Computed values

We ran r²SCAN on HSE06 geometries on La substituting for Hf (La_Hf) in hafnon (hafnium silicate) (charge +1, spin 1, about C1 symmetry, nucleus: Si with 4 O at 1.60 to 1.65 Å, 1.65 Å from the atom with the most spin, mean of 2 alike) (remark: the defect's images may have set the spin's place; the isotropic part lacks core polarization) and found that its ²⁹Si Fermi contact term is 12.0 MHz and its axial spin-dipolar term b of the ²⁹Si A-tensor (A∥ = a_iso + 2b) is -0.34 MHz.
We ran hybrid DFT (HSE06) on a vacancy of Si next to interstitial Li in diamond cubic Si in Fd-3m (charge +1, spin 1, about C3v symmetry, nucleus: Si with 4 Si at 2.35 to 2.36 Å, 3.69 Å from the atom with the most spin, mean of 6 alike) (remark: the isotropic part lacks core polarization) and found that its ²⁹Si Fermi contact term is -8.17 MHz and its axial spin-dipolar term b of the ²⁹Si A-tensor (A∥ = a_iso + 2b) is -2.33 MHz.
We ran PBEsol on HSE06 geometries on F on C's site next to P on C's site in 4H-SiC in P63mc (4H polytype, charge +1, spin 1/2, on the quasi-cubic site of C and the quasi-cubic site of C, about C1 symmetry, nucleus: Si with 2 C at 1.86 to 1.89 Å, 1 P at 2.24 Å and 1 Si at 2.48 Å, 3.19 Å from the atom with the most spin) (remark: rough, as it's sensitive to the k-mesh; the isotropic part lacks core polarization) and found that its ²⁹Si Fermi contact term is -13.7 MHz and its axial spin-dipolar term b of the ²⁹Si A-tensor (A∥ = a_iso + 2b) is -5.99 MHz.
When Hf on Si's site next to Sn on Si's site in alpha-quartz SiO2 in P3221 (charge +1, spin 1/2, about C1 symmetry, nucleus: Si with 4 O at 1.59 to 1.63 Å, 3.71 Å from the atom with the most spin, mean of 2 alike) is calculated with r²SCAN on HSE06 geometries (remark: the isotropic part lacks core polarization), the ²⁹Si Fermi contact term is 2.55 MHz and the axial spin-dipolar term b of the ²⁹Si A-tensor (A∥ = a_iso + 2b) is -0.39 MHz.